* Sc2InB2 in Cmmm, orthorhombic: r2SCAN (remark: metallic, and in good metals electrons carry most of the heat) B/G 1.27, vl 6.74 km/s, S-wave velocity VS 4.18 km/s, mean sound velocity vm 4.61 km/s, T_Debye 561 K, glass limit of κ_lat 1.4 W/m·K
* Tl2InBr5 in I4mm, tetragonal: r²SCAN+rVV10 shifted to the HSE06 gap direct-transition absorption onset at α = 1 × 10⁴ cm⁻¹ 3.72 eV, theoretical absorption onset energy minus bandgap 0.17 eV, direct-transition absorption onset at α = 10 × 10⁴ cm⁻¹ 4.45 eV, α_direct at λ = 589 nm 0.00 per μm, ideal solar cell efficiency for a 0.5 μm thick absorber with direct absorption only 0.4 %
* AuGe5Se4 in I4/mmm, tetragonal: r2SCAN theoretical bandgap energy 0.0 eV
* Ca3PdGa3Si2 in P-62m, hexagonal: r2SCAN formation energy from the elements -0.6 eV atom⁻¹
* MnFe2AuN in P4/mmm, tetragonal: r2SCAN volume dependence of the magnetic moment, ∂ln m/∂ln V 0.45, bulk modulus of elasticity 185 GPa
* TiMo3As4 in Pm, monoclinic: r2SCAN interband imaginary permittivity ε″ at 0.5 eV 46, interband imaginary permittivity ε″ at 0.75 eV 38, interband imaginary permittivity ε″ at 1 eV 27, interband imaginary permittivity ε″ at 1.25 eV 30, interband imaginary permittivity ε″ at 1.5 eV 28, interband imaginary permittivity ε″ at 2 eV 19
* La6PtTe5 in C2/m: r²SCAN+rVV10 plasma energy 1.40 eV, vF,rms 2.34 ×10⁵ m/s, figure of merit ρ0λ 64.9 ×10⁻¹⁶ Ω m², plasma frequency along the direction where it is lowest 1.32 eV, maximum plasma frequency 1.53 eV, figure of merit ρλ along the optimal transport axis 53.7 ×10⁻¹⁶ Ω m²
* VO2 in C2/c, monoclinic: HSE06 max. abs. magnetic moment per V atom (within atomic spheres) 1.51 μ_B
* Sc8CN3S3 in R-3m, rhombohedral: r2SCAN plasma energy 3.20 eV, vF,rms 3.91 ×10⁵ m/s, figure of merit ρ0λ 20.4 ×10⁻¹⁶ Ω m², plasma frequency along the direction where it is lowest 2.38 eV, maximum plasma frequency 3.54 eV, figure of merit ρλ along the optimal transport axis 17.0 ×10⁻¹⁶ Ω m²
* BaLa5In4 in P4/mmm, tetragonal: r2SCAN theoretical bandgap energy 0.0 eV
* La2Ir3ZnGe4 in P-4m2, tetragonal: r2SCAN first-neighbor distance r(Ir–Ge) 2.46 Å, first-neighbor distance r(Zn–Ge) 2.57 Å, first-neighbor distance r(La–Ge) 3.29 Å
* KGaTe3 in P1, triclinic: r²SCAN+rVV10 shifted to the HSE06 gap principal refractive index at 589 nm (43° from b) 2.65, refractive index at 589 nm at 25° to the c axis 2.98, RI at 589 nm (vibration direction 45° from a) 3.32
* K2MnI2Br2 in C2/m, monoclinic: r²SCAN+U+rVV10 first-neighbor distance r(Mn–Br) 2.58 Å, first-neighbor distance r(Mn–I) 3.01 Å, first-neighbor distance r(K–Br) 3.17 Å
* In4SnBi4 in I4/m, tetragonal: r²SCAN+rVV10 mass density 9.09 g cm⁻³
* Sc4Mg3 in I4/mmm, tetragonal: r2SCAN total magnetic moment per atom 0.0 μB per atom
* Rb2AgPu3O12 in R-3m, rhombohedral: r2SCAN theoretical bandgap energy 1.0 eV
* Ni4Rh5 in I4/mmm, tetragonal: r2SCAN orbital-resolved DOS at EF for Ni 3d (eV⁻¹ per Ni atom) 0.90, orbital-resolved DOS at EF for Rh 4d (eV⁻¹ per Rh atom) 0.96
* MgPdZnIn in Pmmm, orthorhombic: r2SCAN mean atomic volume 17 Å³ per atom
* SrMn3P2 in C2/m, monoclinic: r2SCAN electronic density of states at the Fermi level N(EF) 0.32 per eV per atom
* PaZrI6 in P-31m, trigonal: r²SCAN+rVV10 mean energy of the filled iodine 5p states measured from the valence band edge -3.73 eV
* Ti4ZnGaN2 in P-6m2: r2SCAN average partial charge on titanium by Bader partitioning 1.45 e, average partial charge on zinc by Bader partitioning -0.96 e, average partial charge on gallium by Bader partitioning -1.00 e, average partial charge on nitrogen by Bader partitioning -1.91 e
* Co3RhPd in Cmcm, orthorhombic: r2SCAN Co–Co nearest-neighbor distance 2.29 Å, first-neighbor distance r(Co–Pd) 2.51 Å, first-neighbor distance r(Co–Rh) 2.58 Å
* SrLaAu3 in Cmcm: r2SCAN N(EF) with SOC 0.48 per eV per atom
* Mo5Cr3 in Cmmm, orthorhombic: r2SCAN interband imaginary permittivity ε″ at 3 eV 29, interband imaginary permittivity ε″ at 5 eV 15